Calculations on Cu23VO24 (P-1) with r2SCAN+U yield an E_form of -0.85 eV per atom. With r2SCAN meta-GGA, we obtain for MgNiSi3 (Cmmm) an E_form of -0.20 eV per atom. Calculations on RaSi4O9 (P-6c2) with r2SCAN meta-GGA yield an E_form of -3.08 eV per atom. Calculations on CaCr4C4 (I4/m) with revTPSS yield an E_form of -0.09 eV per atom. Calculations on BaPd5As3 (Cmcm) with r2SCAN meta-GGA yield an E_form of -0.68 eV per atom. With HSE06 hybrid DFT, we obtain for InAlS3 (P61) an E_form of -0.96 eV per atom. With r2SCAN meta-GGA, we obtain for KAsO3 (P212121) an E_form of -1.65 eV per atom. Calculations on Ge32OSe31 (Pm-3m) with r2SCAN meta-GGA yield an E_form of -0.13 eV per atom. With r2SCAN meta-GGA, we obtain for Cu2IrGa (P4/mmm) an E_form of -0.21 eV per atom. Calculations on MgCd2ZnTe4 (I-4) with r2SCAN+rVV10 yield an E_form of -0.64 eV per atom. Calculations on Rb2KRhCl6 (P-3m1) with HSEsol yield an E_form of -1.66 eV per atom. Calculations on MnSnSb2O8 (Cmmm) with r2SCAN meta-GGA yield an E_form of -1.71 eV per atom.